DFT results

PBEsol predicts that A15 V3Pd (No. 223) has a density of states within about 0.4 eV of the Fermi level of 1.337 states/eV per atom, a shear modulus (Hill average) of 85.08 GPa, a Young's modulus (Hill average) of 225.6 GPa, an elastic constant C11 of 378.3 GPa, an elastic constant C12 of 134.3 GPa and an elastic constant C44 of 66.61 GPa.

r2SCAN gives antimony on the nitrogen site (Sb_N) in orthorhombic In4NP2As (No. 25) (1/4 substitution) a density of states within about 0.4 eV of the Fermi level of 0.071 states/eV per atom.

SCAN predicts that monoclinic Zr7ScPb8 (No. 8) has a density of states within about 0.4 eV of the Fermi level of 0.425 states/eV per atom.

vdW-DF2 predicts that a neutral magnesium-on-silver antisite (Mg_Ag) in tetragonal Mg2Au2Ag (No. 127) (supercell size: 30 atoms) has a density of states within about 0.4 eV of the Fermi level of 0.339 states/eV per atom.

HSE06 gives a neutral Rh-on-V antisite in VRh2Pt (Ama2) (32-atom cell) a density of states within about 0.4 eV of the Fermi level of 0.702 states/eV per atom.

HSE06 predicts that vanadium on the hafnium site in tetragonal HfZr2Cu (No. 123) (1/8 substitution) has a density of states within about 0.4 eV of the Fermi level of 0.686 states/eV per atom.

PBEsol gives a neutral vanadium monovacancy (v_V) (site 2 of 6) in monoclinic V16SiC4 (No. 12) (supercell size: 42 atoms) a density of states within about 0.4 eV of the Fermi level of 0.858 states/eV per atom.

HSEsol predicts that trigonal K3TiNb2O9 (No. 164) has a density of states within about 0.4 eV of the Fermi level of 0.321 states/eV per atom.

r2SCAN predicts that a neutral vanadium-on-ruthenium antisite in tetragonal VRuIr6 (No. 123) (supercell size: 32 atoms) has a density of states within about 0.4 eV of the Fermi level of 0.842 states/eV per atom.

BLYP gives hexagonal Ti3Fe3AsP2 (No. 189) a density of states within about 0.4 eV of the Fermi level of 0.759 states/eV per atom.

PBEsol gives monoclinic CaLa2Cu2Al7 (No. 12) a density of states within about 0.4 eV of the Fermi level of 0.428 states/eV per atom.

PBEsol predicts that iridium on the cobalt site (Ir_Co) (site 2 of 2) in tetragonal Co4NiSi10 (No. 139) (6.25% Ir-doped) has a density of states within about 0.4 eV of the Fermi level of 0.294 states/eV per atom.

BEEF-vdW gives tin on the germanium site (Sn_Ge) (next to 4 Ge and 4 Hf) in tetragonal HfAgGe2 (No. 129) (1/16 substitution) a density of states within about 0.4 eV of the Fermi level of 0.399 states/eV per atom.

PBEsol gives silver on the iridium site (Ag_Ir) (next to 1 Au and 6 La) in rhombohedral La6Ir2CoAu (No. 146) (1/6 substitution) a density of states within about 0.4 eV of the Fermi level of 0.883 states/eV per atom.

HSE06 gives Zr substituting for Ti in Hf3TiC4 (C2/m) (1 in 6) a density of states within about 0.4 eV of the Fermi level of 0.102 states/eV per atom.

HSE06 predicts that a neutral scandium-on-titanium antisite (Sc_Ti) in orthorhombic ScTiN (No. 62) (supercell size: 24 atoms) has a density of states within about 0.4 eV of the Fermi level of 0.494 states/eV per atom.